Simulation summary

| compound | system | method | remark | result |
|---|---|---|---|---|
| hydroxylated m-HfO₂(1̄11) with 2.3 terminal OH, 2.3 bridging OH and 2.3 H₂O per nm² | C atom (bonded to H and 2 C, and to Hf of the surface) of intact adsorbed hexafluoroacetylacetone (enol), adsorbed at an areal density of 0.76/nm² | HSE06 ΔSCF on r²SCAN+rVV10 geometries | not checked against measurements; at best metastable, as a reacted form is lower; a bond of the surface opens | C 1s core-level shift (CLS) referenced to C bonded to H and 2 C atoms in gas-phase hexafluoroacetylacetone (Hhfac) -2.72 eV |
| bare wurtzite ZnO(10-10) | C atom (in CH3; bonded to 3 H, and to Zn of the surface) of the adsorbed product of the step AlMe2(OiPr) → AlMe(OiPr)* + Me*, coverage 0.75 per nm² | r²SCAN ΔSCF on r²SCAN+rVV10 geometries | not checked against measurements; the product may have lower forms | C 1s CLS (reference: C bonded to 3 H and Al in AlMe2(OiPr) gas) -1.72 eV; initial-state part of the C 1s shift (relative to C bonded to 3 H and Al in gaseous AlMe2(OiPr)) -0.01 eV; ΔEFS(C 1s) relative to C bonded to 3 H and Al in gaseous AlMe2(OiPr) -1.71 eV |